Calculated properties

An I$_\text{Te}$ center in Cu2 Mg1 Sn1 Te4 (#111) (on 1 of 16 sublattice sites) was studied in PET-OMAD-S (machine-learned potential), where its substitution energy equals -0.11 eV.

Co2 Fe3 (#123) was studied in r²SCAN, where its volume equals 11.5 Å³ per atom.

Within HSE, Hf3VN (Cmcm) is found to have a volume of 16.5 Å³ per atom.

CsScHgF6 (P312) was studied in DD-r2SCANH, where its calculated widest gap near the Fermi level equals 8.901 eV and its calculated gap between filled and empty levels equals 8.901 eV.

Within HSE, a N$_\text{O}$ center (site 1 of 6) in Cd1 Hg2 O6 Se1 (#2) (on 1 of 24 sublattice sites) is found to have a substitution energy of 4.65 eV.

Within r²SCAN, a (110) slab of Pd1 Rh3 (#123) (3.8 Å thick film) is found to have a surface energy of 2.40 J/m².

Within GGA-PBEsol, a Hg$_\text{Ag}$ center in Ag1 P1 Pd5 (#123) (on 1 of 4 sublattice sites) is found to have a density of states within about 0.4 eV of the Fermi level of 0.531 states/eV per atom.

Within r²SCAN, a Fe$_\text{Ru}$ center (4-fold site) in Ga8 Ru3 Y3 (#12) (on 1 of 6 sublattice sites) is found to have a substitution energy of 0.58 eV.

Within r2SCAN+rVV10, a Mn$_\text{S}$ center (site 1 of 3) in titanium trisulfide (TiS$_{3}$) (#11) (on 1 of 24 sublattice sites) is found to have a substitution energy of 0.45 eV.

Within PET-OMat-S+D3(BJ) (machine-learned potential), AuInTe2 (Pccm) (remark: doubtful: it relaxed to a cell whose proportions differ from the given one's by over 8%) is found to have a bulk modulus of 21 GPa.

Within AM05, a (001) slab of Au1 In1 La1 (#62) (12.3 Å thick film) is found to have a work function of 2.55 eV.

Within r2SCAN+SOC, a neutral V$_\text{Ag}$ center (site 3 of 3) in Ag5 Pd2 (#12) (28-atom supercell, Ag-rich conditions) (remark: doubtful: it includes the strain energy of another functional's geometry) is found to have a formation energy of 1.12 eV.

C1 Hf1 Nb1 S1 (#187) was studied in PET-OMat-S (machine-learned potential) (remark: without LO-TO splitting), where its highest zone-center phonon frequency equals 622 cm⁻¹.

Within GGA-PBEsol, a (001) slab of Pb1 Sr2 (#62) (15.1 Å thick film) is found to have a calculated band gap of 0.00 eV.

A neutral I vacancy (site 2 of 2) in I (Cmcm) (32-atom cell, from the pure elements) was studied in PET-OMAD-S+D3(BJ) (machine-learned potential) (remark: doubtful: it relaxed to a cell whose proportions differ from the given one's by over 8%), where its formation energy equals 0.86 eV.

A neutral V$_\text{Cd}$ center in Cd2 Mg3 Te6 Zn1 (#115) (48-atom cell, μ$_{i}$ = μ$_{i}$(pure element)) was studied in PBEsol+D3 (remark: doubtful: it includes the strain energy of another functional's geometry), where its formation energy equals 2.74 eV.

Within HSE06+D3, a nanosheet of Hf1 S6 Zr2 (#162) (1L nanosheet) is found to have a calculated band gap of 2.04 eV.

Within HSE06+D3(BJ), a Ga$_\text{Hg}$ center in mercuric oxide (HgO) (#154) (on 1 of 12 sublattice sites) is found to have a calculated widest gap near the Fermi level of 1.413 eV and a calculated gap between filled and empty levels of 0.000 eV. In the lab, undoped HgO (montroydite, Pnma) shows a band gap of 1.9 eV.

Within r2SCAN+rVV10, a (10$\bar{1}$0) slab of Ni4 Si2 Zr3 (#189) (5.4 Å thick film) is found to have a work function of 3.68 eV.

Au2 Hf2 In1 (#136) was studied in r²SCAN, where its density of states within about 0.4 eV of the Fermi level equals 0.512 states/eV per atom.

A neutral Te vacancy in La4PoTe3 (Pm-3m) (32-atom cell, from the pure elements) was studied in HSE (remark: doubtful: it includes the strain energy of another functional's geometry), where its formation energy equals 4.22 eV.

Within HSE, Al3 Pt2 (#164) is found to have a density of states within about 0.4 eV of the Fermi level of 0.153 states/eV per atom.

Within LDA, the (110) surface of Y2CoZn (Fm-3m) (4.8 Å film) (remark: doubtful: it includes the strain energy of another functional's geometry) is found to have a surface energy of 1.11 J/m².

Within HSE, a thin film exposing the (110) face of Y1 Zn2 Zr1 (with a thickness of about 7 Å, orientation given in the ordered crystal's own axes) is found to have a work function of 3.72 eV.